gaseous PtMe, name: methylplatinum; r2SCAN-D4//ωB97X-D3(BJ) (remark: not checked against measurements); vertical IE: 8.93 eV
gaseous Mo(C4H6)(CO), name: (butadiene)(carbonyl)molybdenum; ωB97M-V//ωB97X-D3(BJ) (remark: not checked against measurements); vertical IE: 6.83 eV; vertical electron affinity (VEA): 0.63 eV
gaseous MoOBr3, name: tribromooxomolybdenum; ωB97M-V//ωB97X-D3(BJ) (remark: not checked against measurements; unsure, as CCSD(T) disagrees); vertical IE: 8.87 eV
gaseous NH2Br, name: bromoamine; PBE0-D3(BJ)//ωB97X-D3(BJ); vertical IE: 9.89 eV
gaseous Hf(NMe2)3(OH), name: tris(dimethylamido)(hydroxo)hafnium; B2GP-PLYP-D3(BJ)//ωB97X-D3(BJ) (remark: not checked against measurements); vertical IE: 7.79 eV; first adiabatic ionization energy: 7.04 eV
gaseous Si(SiMe3)F3, name: trifluoro(trimethylsilyl)silane; ωB97M-V//ωB97X-D3(BJ); vertical IE: 10.51 eV; first adiabatic ionization energy: 9.46 eV
gaseous ScBr3, name: scandium tribromide; CCSD(T)//ωB97X-D3(BJ) (remark: not checked against measurements); vertical IE: 10.77 eV; first adiabatic ionization energy: 10.25 eV; vertical electron affinity (VEA): 1.73 eV; EA_adiab: 1.96 eV; vertical photodetachment energy of the anion: 2.21 eV
gaseous C2F3I, name: trifluoroiodoethylene; r2SCAN-D4//ωB97X-D3(BJ) (remark: this method's mean absolute error is over its lab check's limit); vertical IE: 9.15 eV
gaseous H2S2, name: disulfane; CCSD(T)//ωB97X-D3(BJ); vertical IE: 10.07 eV; first adiabatic ionization energy: 9.03 eV; EA_adiab: 0.66 eV
gaseous NbI, name: niobium monoiodide; ωB97M-V//ωB97X-D3(BJ) (remark: not checked against measurements); vertical IE: 7.11 eV; first adiabatic ionization energy: 7.07 eV
gaseous AlMe(iBu), name: isobutyl(methyl)aluminium; CCSD(T)//ωB97X-D3(BJ) (remark: not checked against measurements); vertical IE: 6.76 eV; vertical electron affinity (VEA): 0.70 eV; EA_adiab: 1.08 eV; vertical photodetachment energy of the anion: 1.30 eV
gaseous Al(iPr)3, name: triisopropylaluminium; ωB97M-V//ωB97X-D3(BJ); vertical IE: 8.47 eV; first adiabatic ionization energy: 7.68 eV
gaseous Zr(NHMe)(OMe)3, name: trimethoxo(methylamido)zirconium; PBE0-D3(BJ)//ωB97X-D3(BJ) (remark: not checked against measurements); vertical IE: 7.97 eV; first adiabatic ionization energy: 7.38 eV
gaseous BMe2(OMe), name: methoxydimethylborane; B2GP-PLYP-D3(BJ)//ωB97X-D3(BJ) (remark: not checked against measurements); vertical IE: 10.37 eV; first adiabatic ionization energy: 9.54 eV
gaseous OsO3F2, name: difluorotrioxoosmium; ωB97M-V//ωB97X-D3(BJ) (remark: not checked against measurements; the double hybrid and the other functionals disagree; spin-contaminated); vertical IE: 13.27 eV
gaseous CrF2, name: chromium difluoride; PBE0-D3(BJ)//ωB97X-D3(BJ) (remark: not checked against measurements); vertical IE: 10.09 eV; first adiabatic ionization energy: 9.75 eV; vertical electron affinity (VEA): 1.13 eV; EA_adiab: 1.65 eV; vertical photodetachment energy of the anion: 2.02 eV
gaseous TeCl(OEt), name: chloro(ethoxo)tellurium; ωB97M-V//ωB97X-D3(BJ) (remark: not checked against measurements); vertical IE: 8.48 eV; first adiabatic ionization energy: 8.23 eV; vertical electron affinity (VEA): 0.41 eV; EA_adiab: 1.95 eV; vertical photodetachment energy of the anion: 3.38 eV
gaseous PO(OMe), name: methoxooxophosphorus; r2SCAN-D4//ωB97X-D3(BJ) (remark: not checked against measurements); vertical IE: 10.55 eV; first adiabatic ionization energy: 10.18 eV; EA_adiab: 0.42 eV; vertical photodetachment energy of the anion: 0.83 eV
gaseous Zr(SiH3)4, name: tetrakis(silyl)zirconium; B2GP-PLYP-D3(BJ)//ωB97X-D3(BJ) (remark: not checked against measurements); vertical IE: 8.86 eV; adiabatic ionization energy (rearranged cation): 6.25 eV; vertical electron affinity (VEA): 2.04 eV; EA_adiab: 2.39 eV; vertical photodetachment energy of the anion: 2.58 eV
gaseous nPrOH, name: 1-propanol; B2GP-PLYP-D3(BJ)//ωB97X-D3(BJ); vertical IE: 10.67 eV; first adiabatic ionization energy: 9.77 eV
gaseous GaMe2(SMe), name: (methanethiolato)dimethylgallium; r2SCAN-D4//ωB97X-D3(BJ) (remark: not checked against measurements); vertical IE: 8.72 eV; first adiabatic ionization energy: 8.26 eV; EA_adiab: 0.23 eV; vertical photodetachment energy of the anion: 1.13 eV
gaseous BCl2(Me-amd), name: dichloro(N,N'-dimethylacetamidinato)borane; r2SCAN-D4//ωB97X-D3(BJ) (remark: not checked against measurements); vertical IE: 8.36 eV; first adiabatic ionization energy: 8.02 eV; EA_adiab: 0.20 eV; vertical photodetachment energy of the anion: 1.52 eV
gaseous WH3, name: tungsten trihydride; ωB97M-V//ωB97X-D3(BJ) (remark: not checked against measurements); vertical IE: 8.61 eV; vertical electron affinity (VEA): 0.43 eV; EA_adiab: 0.87 eV; vertical photodetachment energy of the anion: 1.49 eV
gaseous Ta(NtBu)F3, name: (tert-butylimido)trifluorotantalum; B2GP-PLYP-D3(BJ)//ωB97X-D3(BJ) (remark: not checked against measurements); vertical IE: 9.93 eV; first adiabatic ionization energy: 9.32 eV; EA_adiab: 0.55 eV; vertical photodetachment energy of the anion: 1.91 eV
gaseous SiMe3(OtBu), name: (tert-butoxy)trimethylsilane; PBE0-D3(BJ)//ωB97X-D3(BJ) (remark: not checked against measurements); vertical IE: 9.15 eV; first adiabatic ionization energy: 8.80 eV
gaseous HNSi, name: iminosilylene; B2GP-PLYP-D3(BJ)//ωB97X-D3(BJ); vertical IE: 10.49 eV; first adiabatic ionization energy: 10.19 eV
gaseous PEt, name: ethylphosphorus; r2SCAN-D4//ωB97X-D3(BJ) (remark: not checked against measurements); vertical IE: 8.99 eV; first adiabatic ionization energy: 8.08 eV; vertical electron affinity (VEA): 0.63 eV; EA_adiab: 0.71 eV; vertical photodetachment energy of the anion: 0.70 eV
gaseous nBuOH, name: 1-butanol; r2SCAN-D4//ωB97X-D3(BJ) (remark: this method's mean absolute error is over its lab check's limit); vertical IE: 9.78 eV
gaseous TaF2(NH2), name: amidodifluorotantalum; PBE0-D3(BJ)//ωB97X-D3(BJ) (remark: not checked against measurements); vertical IE: 7.10 eV; first adiabatic ionization energy: 7.01 eV; EA_adiab: 0.61 eV; vertical photodetachment energy of the anion: 0.82 eV
gaseous BF(NH2)2, name: diaminofluoroborane; r2SCAN-D4//ωB97X-D3(BJ) (remark: this method's mean absolute error is over its lab check's limit); vertical IE: 9.38 eV
gaseous Se(NCO)2, name: bis(isocyanato)selenium; ωB97M-V//ωB97X-D3(BJ) (remark: not checked against measurements); vertical IE: 9.24 eV; first adiabatic ionization energy: 8.79 eV; vertical electron affinity (VEA): 0.09 eV; EA_adiab: 2.22 eV; vertical photodetachment energy of the anion: 3.98 eV
gaseous ZnH(CF3), name: hydrido(trifluoromethyl)zinc; ωB97M-V//ωB97X-D3(BJ) (remark: not checked against measurements); vertical IE: 11.08 eV; first adiabatic ionization energy: 10.18 eV; EA_adiab: 0.29 eV; vertical photodetachment energy of the anion: 1.26 eV